Formula; Space group; measured; Theory; Result
Li4OsO5; P-1; -; DFT-r2SCAN; "mass per unit volume 5.77 g cm⁻³; E_coh 4.69 eV atom⁻¹"
NH4MnF3; P-4m2; NH4MnF3 (cubic perovskite, Pm-3m): density 2.83 g/cm³ (X-ray diffraction); r2SCAN+rVV10; "mass per unit volume 2.91 g cm⁻³; energy above the convex hull of competing phases -26 meV/atom; E_coh 3.88 eV atom⁻¹"
Rb4N5(N3)Br2; Amm2; -; r2SCAN+rVV10; "mass per unit volume 3.34 g cm⁻³; energy above the convex hull of competing phases 79 meV/atom; E_coh 3.83 eV atom⁻¹"
BiHgAuS3; Cc; -; r2SCAN+rVV10; "mass per unit volume 7.65 g cm⁻³; energy above the convex hull of competing phases 103 meV/atom; E_coh 2.91 eV atom⁻¹"
CsFeSnTe3; Fmmm; -; r2SCAN+rVV10; "mass per unit volume 5.22 g cm⁻³; energy above the convex hull of competing phases 54 meV/atom; E_coh 3.27 eV atom⁻¹; Fermi-level density of states 0.16 per eV per atom"
KCr3O8; C2/m; -; r2SCAN+U; "mass per unit volume 3.02 g cm⁻³; energy above the convex hull of competing phases -27 meV/atom"
Y2Ni2Hg; Cmmm; -; DFT-r2SCAN; "mass per unit volume 8.27 g cm⁻³; energy above the convex hull of competing phases -27 meV/atom; E_coh 4.09 eV atom⁻¹; Fermi-level density of states 0.64 per eV per atom"
NaCaSb; P63/mmc; -; r2SCAN+rVV10; "mass per unit volume 3.67 g cm⁻³; energy above the convex hull of competing phases 14 meV/atom; E_coh 2.99 eV atom⁻¹"